We ran r²SCAN + SOC on orthorhombic Ba$_{2}$HgSb$_{2}$ (Cmc2$_{1}$) and found that its SOC-induced valence-band spin splitting is 27 meV, its k-linear spin-splitting coefficient of the valence band is 0.96 eV Å, its energy separation of the spin-split conduction bands is 19 meV and its spin-splitting coefficient α$_{CB}$ is 0.77 eV Å.
We ran r²SCAN+rVV10 on orthorhombic Ba$_{2}$MnTeSe$_{2}$ (Pnma) and found that its spacing between the uppermost valence band and the next one of like spin is 0.14 eV.
We ran r²SCAN on cubic MgHfIrPt (F-43m) and found that its reflectance trough wavelength is 480 nm and its R at the reflectance dip is 31 %.
We ran r²SCAN on orthorhombic Ba$_{2}$GeO$_{4}$ (Pnma) and found that its first-neighbor distance r(Ge–O) is 1.76 Å and its first-neighbor distance r(Ba–O) is 2.61 Å.
When RhSbS3 (Pnma) is calculated with r²SCAN, the Pugh's ratio B/G is 1.56, the longitudinal elastic wave velocity (v$_{l}$) is 4.34 km/s, the transverse sound velocity is 2.55 km/s, the average elastic wave velocity v$_{m}$ is 2.83 km/s, the Debye characteristic temperature is 310 K and the lower limit of lattice thermal conductivity is 0.71 W/m-K.
When hexagonal YSc$_{2}$Al$_{6}$ (P6/mmm) is calculated with r²SCAN, the C$_{11}$ is 194 GPa, the C$_{12}$ is 45.6 GPa, the C$_{13}$ is 45.3 GPa, the C$_{33}$ is 127 GPa and the C$_{44}$ is 82.2 GPa.
When Sc4SnAsTe2 (P2/m) is calculated with r²SCAN (remark: metallic, and in good metals electrons carry most of the heat), the Pugh's ratio B/G is 1.60, the longitudinal elastic wave velocity (v$_{l}$) is 4.90 km/s, the transverse sound velocity is 2.86 km/s, the average elastic wave velocity v$_{m}$ is 3.17 km/s, the Debye characteristic temperature is 326 K and the lower limit of lattice thermal conductivity is 0.70 W/m-K.
When monoclinic K$_{2}$Ga$_{2}$Se$_{3}$ (C2/m) is calculated with r²SCAN+rVV10, the n(K 3p) per atom summed over filled states is 6.0, the band center ε_3p − E$_{VBM}$ of occupied K states is -13.86 eV, the n(Ga 4s) per atom summed over filled states is 1.1, the band center ε_4s − E$_{VBM}$ of occupied Ga states is -6.45 eV, the n(Ga 4p) per atom summed over filled states is 1.8 and the n(Se 4p) per atom summed over filled states is 4.8.
When trigonal La$_{4}$Pt$_{2}$I$_{3}$ (P-3m1) is calculated with r²SCAN+rVV10, the n(I 5p) per atom summed over filled states is 5.2 and the DOS-weighted average of E − E$_{F}$ over occupied I 5p states is -4.03 eV.
We ran r²SCAN on Ce2WC2 (P42/mnm) and found that its main component V$_{zz}$ of the EFG tensor at W is -30.1 ×10²¹ V/m² and its electric field gradient asymmetry η at the tungsten nucleus is 0.26.
When Ta2Pt9Al (P4/mmm) is calculated with r²SCAN, the Ta 5d contribution to N(E$_{F}$) in states per eV per Ta atom is 1.43, the Pt 5d contribution to N(E$_{F}$) in states per eV per Pt atom is 0.28 and the Al 3p contribution to N(E$_{F}$) in states per eV per Al atom is 0.42.
When monoclinic Ta$_{4}$W$_{3}$ (Cm) is calculated with r²SCAN, the C$_{11}$ is 374 GPa, the C$_{12}$ is 179 GPa, the C$_{13}$ is 184 GPa, the C$_{22}$ is 378 GPa, the C$_{23}$ is 187 GPa and the C$_{33}$ is 360 GPa.
We ran r²SCAN on monoclinic Ba$_{2}$Rh$_{2}$Ga$_{3}$ (C2/m) and found that its optical reflectivity R at 450 nm is 45 %, its optical reflectivity R at 550 nm is 48 %, its optical reflectivity R at 633 nm is 50 % and its optical reflectivity R at 650 nm is 51 %.
When orthorhombic La$_{2}$Pt$_{3}$Zn$_{5}$ (Ibam) is calculated with r²SCAN, the optical absorption per unit volume of a small spherical particle in water between 400 and 700 nm is 22 μm²/μm³ and the optical absorption per unit volume of a small spherical particle in water between 700 and 1350 nm is 4.8 μm²/μm³.
When orthorhombic Y$_{3}$Pd$_{3}$Ga$_{2}$ (Cmcm) is calculated with r²SCAN, the Im ε$_{inter}$ at ħω = 3 eV is 7.7 and the Im ε$_{inter}$ at ħω = 5 eV is 6.1.
We ran HSE06 on Li2TaNbO6 (R3) and found that its computed direct band gap is 5.16 eV, its computed energy gap including spin-orbit interaction is 5.05 eV and its computed direct band gap with SOC is 5.12 eV.
When hexagonal ZrNiPdAl (P6$_{3}$mc) is calculated with r²SCAN, the colour parameter L* is 73, the CIE 1976 a* coordinate is -4, the color parameter b* is -5 and the C*$_{ab}$ is 6.
We ran r²SCAN shifted to the HSE06 gap on Er2Te4SO14 (P-1) and found that its zero-frequency electronic refractive index is 1.97, its ε$_{∞}$ is 3.87, its refractive index at 589 nm is 2.01, its optical anisotropy Δn in the long-wavelength limit is 0.106, its birefringence at 589 nm is 0.117 and its ν$_{d}$ is 32.
When monoclinic Au$_{2}$Zn$_{8}$In (C2/m) is calculated with r²SCAN, the Au 5d contribution to N(E$_{F}$) in states per eV per Au atom is 0.048, the Zn 3d contribution to N(E$_{F}$) in states per eV per Zn atom is 0.005, the In 5s contribution to N(E$_{F}$) in states per eV per In atom is 0.10 and the In 5p contribution to N(E$_{F}$) in states per eV per In atom is 0.32.
When monoclinic CaLa$_{2}$ZrAs$_{4}$ (P2/m) is calculated with r²SCAN+rVV10, the bulk elastic modulus is 76 GPa.
When monoclinic Ba$_{2}$Pu$_{3}$O$_{8}$ (C2/m) is calculated with r²SCAN, the formation energy relative to the convex hull is 92 meV/atom, the crystal binding energy relative to isolated atoms is 6.11 eV per atom, the calculated density is 7.68 g/cm^3 and the formation energy with SOC is -3.334 eV per atom.
We ran r²SCAN on tetragonal TiNi$_{2}$Ir (P4/mmm) and found that its bulk elastic modulus is 240 GPa.
When trigonal InZrTe$_{2}$ (P-3m1) is calculated with r²SCAN+rVV10, the reflectance trough wavelength is 510 nm and the R at the reflectance dip is 26 %.
When trigonal KNpPuBr$_{6}$ (P-31c) is calculated with r²SCAN+U, the E$_{VBM}$ − E$_{VBM}$(opposite spin) is 3.96 eV and the E$_{CBM}$(opposite spin) − E$_{CBM}$ is 0.88 eV.